DFT results

| Formula | System | Functional | Remark | Ga 2p3/2 binding energy (referenced to the vacuum level of the adsorbate-free surface, calibrated to one measured line) [eV] |
|---|---|---|---|---|
| clean (10$\bar{1}$0) surface of GaN | surface Ga atom (bonded to 3 N, and to S of the adsorbate; 0.1 Å below the adsorbate-free surface's top heavy atom) beside intact adsorbed EtSH, coverage 1.01 per nm² | PBEsol ΔSCF on r2SCAN+rVV10 geometries | its lab check passed, but had no case like this; its calibration, in a metal, may not carry over; at best metastable, as a reacted form is lower | 1121.84 |
| clean (110) surface of In$_{0.5}$Ga$_{0.5}$As | surface Ga atom (bonded to 3 As, and to N of the adsorbate; 0.6 Å below the adsorbate-free surface's top heavy atom) beside intact adsorbed aniline, coverage 0.69 per nm² | PBEsol ΔSCF on r2SCAN+rVV10 geometries | its lab check passed, but had no case like this; the alloy is an ordered stand-in; its calibration, in a metal, may not carry over | 1121.69 |